Computed values

Cl4 F2 Sn1 Tl2 [C2/m] was studied in r²SCAN+rVV10, where its electron density-of-states effective mass equals 0.82 m0, its minimum directional electron effective mass equals 0.59 m0, its largest principal value of the conduction-band effective mass tensor equals 1.36 m0, its energy separation to the next conduction band at the CBM equals 3.08 eV, its DOS effective mass md* for holes equals 0.84 m0 and its smallest principal effective mass of holes equals 0.64 m0.
polar Dion–Jacobson phase CsNdNb2O7 was studied in r2SCAN, where its D_calc equals 5.66 g/cm^3 and its ΔE vs. competing phases equals 13 meV/atom.
Within r2SCAN, an Au1 La3 Mg3 Ni2(12-31) slab [P-6] (non-spin-polarized) is found to have a surface energy σ of 0.98 J/m^2.
Within r2SCAN, 1T-nickel ditelluride [P-3m1] is found to have a ΔEf of -0.23 eV atom⁻¹. Measurements on NiTe2 (P-3m1) find a formation enthalpy of -21 kcal/mol, or -0.304 eV/atom (298 K).
Al1 Be1 C2 Sc1 [P2/m] was studied in r2SCAN, where its compression modulus equals 183 GPa.
Within r²SCAN+rVV10, Ba2 In1 Se5 Y1 [Cmc2_1] is found to have a D_calc of 5.40 g/cm^3, a ΔE vs. competing phases of -9 meV/atom and an energy of cohesion of 4.70 eV atom⁻¹.
a Bi1 Li1 Pd2(110) slab [Fm-3m] was studied in r2SCAN, where its work function Φ equals 4.00 eV.
Within PBE, an AuCd-type MoIr(100) slab is found to have a work function Φ of 4.80 eV.
Within r2SCAN, Ir2 Ni1 Zn1 [I-4m2] is found to have a theoretical Eg of 0.00 eV.
K3Ba5Au10Sn2 [R-3m] (no spin) was studied in PBE, where its ΔEf equals -0.61 eV atom⁻¹.
TiNiAl5 [P4/mmm] was studied in r2SCAN, where its D_calc equals 3.77 g/cm^3, its ΔE vs. competing phases equals 34 meV/atom, its energy of cohesion equals 4.35 eV atom⁻¹ and its density of states at the Fermi energy equals 0.42 per eV per atom.
MoS2 with a WS2 content of 20% and niobium doping of 10^20.26 cm⁻³, for a growth temperature of 1100 °C and an anion share of 0.9 was studied in VASP (PBEsol), where its log₁₀(p/cm⁻³) equals 20.26, its acceptor ionization energy equals 0.100 eV, its log10 of the solubility limit in cm⁻³ equals 21.00 and its dopant supersaturation equals -0.540 eV.
Within r²SCAN+rVV10, a Ba1 Cd2 P2(20-21) slab [P-3m1] is found to have a surface energy σ of 0.72 J/m^2.
strontium pyrotantalate [Imma] was studied in r2SCAN, where its D_calc equals 7.10 g/cm^3 and its energy of cohesion equals 6.89 eV atom⁻¹.
Within VASP (PBEsol with hybrid band edges), gallium-doped SnO2 containing 40 mol% GeO2, with a dopant concentration of 10^15.8 cm⁻³, after growth in 10^0 bar of hydrogen at 1000 °C and anion share 0.9 followed by annealing at 1000 °C (remark: hydrogen from H2 or its compound with the anion, whichever gives it the lower chemical potential) is found to have a Fermi energy at 300 K of 0.848 eV, a log10 of the solubility limit in cm⁻³ of 18.21 and a dopant supersaturation of -1.16 eV.
Within our DFT code (r²SCAN), H on diamond (111) at −1.5% strain is found to have a surface ionization potential of 3.22 eV and an electron affinity χs of -1.18 eV.
Within band alignment in G0W0 (on r²SCAN's bands), an Al1 C1 O1 Sc1(10-10) slab [P6_3mc] is found to have a G₀W₀ ionisation potential (IP) of 4.83 eV and an electron affinity χ of the lowest-energy surface from G_0W_0 of 2.26 eV.
SiO2: α-quartz with 2 C and 1 N added, and 2 O removed, in charge state +1, structure a287ac was studied in our DFT code (PBEsol), where its energy relative to the starting structure equals -0.79 eV.
Within PBEsol, Pt1 Sb1 Sn1 [P2_13] is found to have a net spin moment of 0.00 μ_B/atom.
TiPdPt2 [P4/nmm] was studied in r2SCAN, where its net spin moment equals 0.00 μ_B/atom.
Within HSE06, thorium nitride iodide [P4/nmm] is found to have a theoretical minimum direct energy gap of 3.65 eV.
Within VASP (PBEsol with hybrid band edges), MoSe2 containing 10^20 Nb atoms/cm³, grown at 1100 °C and anion richness 0.9 (0 = anion-poor, 1 = anion-rich) is found to have a log₁₀(p/cm⁻³) of 19.07, a log10 of the solubility limit in cm⁻³ of 20.58 and a dopant supersaturation of -0.450 eV.
Ba1 Cu2 Te2 [Pnma] was studied in r2SCAN, where its net spin moment equals 0.00 μ_B/atom.
Al1 In1 O3 [R3m] was studied in r2SCAN, where its mean atomic volume equals 10.9 Å³ per atom.